Calculated properties

Calculations on cleavage of the Al–EtCp bond in adsorbed Al(N(CH3)2)2(EtCp) to give Al(N(CH3)2)2* + EtCp* on NiAl(100), Al-terminated with harmonic transition-state theory on RPBE//rev-vdW-DF2 (remark: an adsorbate's ring lies on the surface, and has nearly left its metal; the barrier may be far too high, as the path may not begin at the reactant's lowest pose; an earlier saddle may be higher; no saddle was found on the path) yield a base-10 logarithm of the forward reaction rate constant in s⁻¹ at 200 °C of 13.0, a base-10 logarithm of the forward reaction rate constant in s⁻¹ at 300 °C of 13.1 and a base-10 logarithm of the forward reaction rate constant in s⁻¹ at 400 °C of 13.1.
Calculations on SiCl3N(CH3)2(ads) on the mixed Ni–Si termination of NiSi(010) (unit cell edges b < a < c) with RPBE//rev-vdW-DF2 (remark: the same calculation in rev-vdW-DF2 missed its lab check) yield an energy of adsorption (negative = exothermic) of 0.48 eV and a formation energy with respect to gaseous CH4, NH3, SiH4, HCl and H2 of 0.29 eV.
With harmonic transition-state theory on RPBE//rev-vdW-DF2, we obtain for the reaction Al(CH3)2Cl* → Al(CH3)Cl* + CH3* on Al-terminated γ-TiAl(110) precovered with 17.5 Al per nm² (cell cross-section 1.37 nm^2) (remark: an adsorbed state may be short-lived; the barrier may be too high, as the path starts above the reactants' lowest state; may be too fast, as any rise to the separated fragments isn't counted) a base-10 logarithm of the forward reaction rate constant in s⁻¹ at 200 °C of 4.8, a base-10 logarithm of the forward reaction rate constant in s⁻¹ at 300 °C of 6.0 and a base-10 logarithm of the forward reaction rate constant in s⁻¹ at 400 °C of 6.9.
With r2SCAN on HSE06 geometries, we obtain for the Si_Hf-W_Hf associate in monoclinic hafnium(IV) oxide (charge -1, spin 1/2, about C1 symmetry, nucleus: O with 1 W at 2.06 Å and 2 Hf at 2.09 to 2.14 Å, 2.06 Å from the atom with the most spin) (remark: may be spin-contaminated) a ¹⁷O nuclear quadrupole coupling e²Qq/h of -2.10 MHz and a N↑ − N↓ in the atom's Voronoi cell of 0.021 electrons.
Calculations on Al substituted for Si at the Ta-terminated WC-type TaN(0001) // Pnma NiSi(010) coincidence interface (A = 1.42 nm² per solute, coincidence lattice of 5:19 surface meshes, azimuthal rotation 7.4°, TaN strained by 3.5% and -3%) with DFT (r2SCAN) (remark: not checked against measurements; an idealized interface, with no sites tried inside the TaN) yield a minimum segregation energy over all sites, relative to a substitutional site in bulk NiSi (negative if bound) of -0.20 eV.
Calculations on SiH3N(CH3)2(ads) → N(CH3)2(ads) + SiH3(ads) on the Si-terminated (111) surface of NiSi2 at a CH2CHCH2 precoverage of 5.2 nm⁻² (cell cross-section 1.15 nm^2) with harmonic transition-state theory on optB88-vdW//rev-vdW-DF2 (remark: the same calculation in rev-vdW-DF2 missed its lab check on clean surfaces' barriers; the surface itself rearranges; the layer has a lower arrangement that the search missed; the barrier may be too high, as the path starts above the reactants' lowest state; the search may have missed a lower arrangement of the layer; the path may rise further; only an estimate, as no saddle converged; may be too fast, as any rise to the separated fragments isn't counted) yield a base-10 logarithm of the forward reaction rate constant in s⁻¹ at 200 °C of -17.1, a base-10 logarithm of the forward reaction rate constant in s⁻¹ at 300 °C of -12.4 and a base-10 logarithm of the forward reaction rate constant in s⁻¹ at 400 °C of -9.0.
Calculations on Y on La's site next to a vacancy of O in hexagonal La2O3 (P-3m1) (charge +1, spin 1/2, on the O site with 6 La at a mean 2.73 Å, about Cs symmetry, nucleus: La with 6 O at 2.31 to 2.76 Å, 3.89 Å from the atom with the most spin, mean of 2 alike) with DD-PBE0 on HSE06 geometries (remark: the isotropic part lacks core polarization) yield an isotropic part of the ¹³⁹La hyperfine tensor of 121 MHz and an axial component T of the ¹³⁹La A-tensor (A∥ = a_iso + 2T) of 19.9 MHz.
With DD-PBE0 on HSE06 geometries, we obtain for the S_P-V_Ga associate in 3C-gallium monophosphide (charge 0, spin 1, about C3v symmetry, nucleus: Ga with 4 P at 2.36 to 2.37 Å, 4.63 Å from the atom with the most spin, mean of 3 alike) a N↑ − N↓ in the atom's Voronoi cell of -0.001 electrons.
Calculations on the band of the O-H stretch of OH bonded to Si (2 modes per cell) at the reacting site after the step O-MoOCl3* + H → O-MoOCl2* + HCl (earlier: MoOCl4 binds at O-H and loses Cl as HCl) on hydroxylated α-cristobalite SiO2(101) (single silanols, 4.9 OH/nm²) (supercell cross-section 1.6 nm²) with r2SCAN+rVV10 (remark: not checked against measurements; the product may have lower forms) yield an IR intensity per cell from the dynamic dipole normal to the surface of 35 km/mol.
Calculations on the reaction N2(g) → N2* (addition to dangling bonds; one N atom bonds to each site) at two neighbouring top atoms (bare Si and bare Si) on 4H-SiC(0001) that is otherwise covered with H (periodic surface cell, 0.98 nm²) with RPBE//r2SCAN+rVV10 (remark: r2SCAN+rVV10 missed its lab check on barriers; a spin crossing wasn't calculated; its electronic state is in doubt) yield an energy barrier from a local minimum to a saddle point, largest along the path of 0.22 eV.
Calculations on B at a vacancy trap site in wolfram (Pm-3n, #223) (preferred of the inequivalent W sites, B surrounded by 8 W, including vacancy formation, B from B2H6 with evolution of H2) with RPBE on rescaled r2SCAN geometries (remark: not checked against measurements) yield a solution energy E_sol excluding zero-point energy of 2.43 eV and an impurity solution energy after r2SCAN zero-point correction of 2.07 eV.
Calculations on the gas-phase protolysis Sn(CH3)Cl3 + HCl → SnCl4 + CH4 with transition-state theory with Eckart tunneling on ωB97M-V//ωB97X-D3(BJ) (remark: this method missed its lab check on rates) yield a log10 of the high-pressure-limit rate constant (cm³ molecule⁻¹ s⁻¹) at 100 °C of -34.2, a log10 of the high-pressure-limit rate constant (cm³ molecule⁻¹ s⁻¹) at 200 °C of -29.9, a log10 of the high-pressure-limit rate constant (cm³ molecule⁻¹ s⁻¹) at 300 °C of -27.0 and a log10 of the high-pressure-limit rate constant (cm³ molecule⁻¹ s⁻¹) at 400 °C of -24.9.
Calculations on vanadium on the B site in c-boron nitride (charge -1, spin 3/2, about C3v symmetry, nucleus: B with 4 N at 1.50 to 1.59 Å, 2.57 Å from the atom with the most spin, mean of 3 alike) with hybrid DFT (HSE06) yield a N↑ − N↓ in the atom's Voronoi cell of 0.018 electrons, an integrated s spin density inside the atomic PAW sphere of 0.002 electrons and a l = 1 component of the spin population in the atom's PAW sphere of 0.007 electrons.
With transition-state theory with Eckart tunneling on PW6B95-D3(BJ)//ωB97X-D3(BJ), we obtain for the gas-phase protolysis Ru(Me-amd)2(CO)2 + N2H4 → Ru(Me-amd)(NH2NH)(CO)2 + HMe-amd (HMe-amd: N,N'-dimethylacetamidine, Me-amd: N,N'-dimethylacetamidinate) (remark: the same calculation in ωB97M-V missed its lab check on rates; overstated, as the saddle lies below the reactants) a log10 of the high-pressure-limit rate constant (cm³ molecule⁻¹ s⁻¹) at 100 °C of -15.9, a log10 of the high-pressure-limit rate constant (cm³ molecule⁻¹ s⁻¹) at 200 °C of -14.7, a log10 of the high-pressure-limit rate constant (cm³ molecule⁻¹ s⁻¹) at 300 °C of -14.6 and a log10 of the high-pressure-limit rate constant (cm³ molecule⁻¹ s⁻¹) at 400 °C of -14.6.
With DFT (PBEsol), we obtain for the Mn_Ti-V_Ti associate in rocksalt titanium(III) nitride (Fm-3m, #225) (lowest-energy state along the hop path) (remark: a rival form or path lies close; not checked against measurements) a minimum principal component of the elastic dipole tensor (positive = expansive) of -11.4 eV, a P2, elastic dipole tensor eigenvalue with P1 ≤ P2 ≤ P3 (positive for expansion) of -10.5 eV and a largest eigenvalue of the defect force-dipole tensor (positive when the defect expands the lattice) of -10.5 eV.
Calculations on the (1-102) surface of α-Al2O3 with 6.6 HBr per nm² adsorbed on the clean surface (1.22 nm^2 surface supercell) with r2SCAN+rVV10 (remark: a rebuilt layer, which a real surface needn't reach) yield a no. of broken back bonds (whole cell) of 4.